Calculated properties

## Sr2CoReO6 (P2_1/c)
r2SCAN+rVV10 results
remark: not the ground state
largest spin moment on one atom: 2.570 μB

## MgZnSe2 (Cm), Ni-for-Zn substitution (site 1 of 2), biaxially strained by +0.8% in the (10-10) plane ({211} in cubic notation), substituted fraction 1/8
DD-r2SCANH results
calculated gap between filled and empty levels: 2.624 eV
net spin moment of the cell: 2 μB
largest spin moment on one atom: 1.625 μB

## SnS (P212121)
HSE06 results
calculated band gap: 1.62 eV
expt.: SnS (orthorhombic, Pnma): band gap 1.1 eV (approximate)

## ZrTi5C6 (C2/m), P substituting for C (site 1 of 2), 1 in 18
r²SCAN results
substitution energy: 0.73 eV

## TiCoGa2 (Cmcm), (001) surface, 12.3 Å film
PBEsol results
density of states within about 0.2 eV of the Fermi level: 0.470 states/eV per atom

## Cd4SSe2Te (R3m), neutral S-on-Se antisite (site 1 of 2), 32-atom cell
HSE06 results
calculated widest gap near the Fermi level: 0.806 eV
calculated gap between filled and empty levels: 0.806 eV

## (001)-oriented Cs2MnSnTe4 surface (Fddd), 6.3 Å thick
HSE06 results
electron affinity: 2.86 eV

## Cd3Zn2S2Se3 (R3m)
Stillinger-Weber (force field) results
shear modulus (Hill average): 33.68 GPa
Young's modulus (Hill average): 86.40 GPa
elastic constant C11: 118.5 GPa
elastic constant C12: 44.06 GPa
elastic constant C13: 39.37 GPa
elastic constant C33: 113.8 GPa

## (001)-oriented ScNb2O6 surface (P2_1/c), 5.7 Å thick
HSE06 results
remark: doubtful: it includes the strain energy of another functional's geometry
surface energy: 0.98 J/m2

## WMoS3Te (Cm), free-standing 2D crystal, 1 monolayer
LDA results
remark: doubtful
ionization energy: 6.13 eV

## TaSn2 (I4/mcm), neutral Ta on the Sn site, supercell of 24 atoms
optPBE-vdW results
density of states within about 0.4 eV of the Fermi level: 0.521 states/eV per atom

## VTaO4 (P2/c), neutral V vacancy, 24-atom cell
optB88-vdW results
net spin moment of the cell: 3 μB
largest spin moment on one atom: 1.120 μB

## Zn2Pt16Si9 (Cm), middle impurity pair
PBEsol results
remark: doubtful
interaction energy of the pair (negative for attraction): 0.373 eV

## (110)-oriented Ge3C2 surface (Imm2), 11.4 Å thick
PBEsol results
ionization energy: 4.58 eV

## LiAgPbMnCl6 (R3)
HSE06 results
bulk modulus: 26 GPa

## Ba2AuTe2F2 (P-4m2), neutral F vacancy (site 1 of 2), 28-atom cell, from the pure elements
HSE06 results
remark: doubtful: it includes the strain energy of another functional's geometry
formation energy: 4.25 eV

## RuAgF6 (R-3)
optB88-vdW results
largest spin moment on one atom: 1.973 μB

## W4Ag (I4/m), Mg-for-Ag substitution, substituted fraction x = 1/5
r²SCAN results
lattice constant a: 7.135 Å
lattice constant c: 3.179 Å
mean distance from the doped site to its 14 nearest neighbours: 2.950 Å
change in volume per atom: 0.075 %

## Rb2NiH4 (I4/mmm)
LDA results
remark: doubtful
hole mass (harmonic mean over directions): 8.967 m_e

## SnGe11Si4 (P1), neutral vacancy on the Ge sublattice (site 4 of 11), 32-site supercell, all Δμ = 0 relative to the elemental phases
WC results
remark: doubtful: it includes the strain energy of another functional's geometry
formation energy: 2.19 eV

## FeCoPd2 (I4/mmm)
PBEsol results
density of states within about 0.2 eV of the Fermi level: 0.739 states/eV per atom
mean Fermi velocity: 3.397 10⁵ m/s
spin polarisation near the Fermi level: -61.07 %
shear modulus (Hill average): 97.44 GPa
Young's modulus (Hill average): 252.4 GPa
elastic constant C11: 282.1 GPa

## In2Ga6AsSb7 (P1), Mg-for-In substitution (site 2 of 2), substituted fraction x = 1/6
r²SCAN results
substitution energy: -0.02 eV

## FeAl (Pm-3m), Ir substituting for Fe, 1 in 16
SevenNet-0 (machine-learned potential) results
substitution energy: -1.33 eV

## Sc3RhGa3Si2 (P-62m), (10-10) surface, 11.3 Å film
r²SCAN results
work function: 3.51 eV